DFT results

According to r²SCAN+rVV10, a P4mm BaTiO₃ (100)/P4mm PbTiO₃ (100) junction has a work of separation of 2.63 J/m², a shortest distance across of 1.99 Å and an interface dipole of -3.20 eV. According to r²SCAN+rVV10 with HSE06 band edges, P63/mmc Co(10-11) on Pnma CaSnO3(001) (remark: this method failed a lab check: a barrier's change between two metals on one substrate) has an electron barrier of 0.669 eV and a hole barrier of 3.54 eV.